Calculations on Pt<sub>Na</sub> in Na<sub>2</sub>PtH<sub>6</sub> (space group No. 225) with r²SCAN with HSE06 band edges yield a number of singly occupied orbitals in the +4 charge state of 1, a number of singly occupied orbitals in the +3 charge state of 0.00, a number of singly occupied orbitals in the +2 charge state of 1, a number of singly occupied orbitals in the +1 charge state of 0.00, a number of singly occupied orbitals in the 0 charge state of 1 and a number of singly occupied orbitals in the -1 charge state of 0.00.
With r²SCAN with HSE06 band edges, we obtain for Cu<sub>i</sub> in rutile ZnF<sub>2</sub> (space group No. 136) a number of singly occupied orbitals in the +3 charge state of 2, a number of singly occupied orbitals in the +2 charge state of 1, a number of singly occupied orbitals in the +1 charge state of 0.00, a number of singly occupied orbitals in the 0 charge state of 1 and a number of singly occupied orbitals in the -1 charge state of 0.00.
With r²SCAN with HSE06 band edges, we obtain for Ce<sub>Ac</sub> in AcSF (space group No. 129) a number of singly occupied orbitals in the +1 charge state of 0.00 and a number of singly occupied orbitals in the 0 charge state of 1.
Calculations on Zn on Te's site in Zn3BeTe4 (space group P-43m) with r²SCAN+rVV10 with HSE06 band edges yield a number of singly occupied orbitals in the +2 charge state of 0.00, a number of singly occupied orbitals in the +1 charge state of 1, a number of singly occupied orbitals in the 0 charge state of 0.00, a number of singly occupied orbitals in the -1 charge state of 1 and a number of singly occupied orbitals in the -2 charge state of 0.00.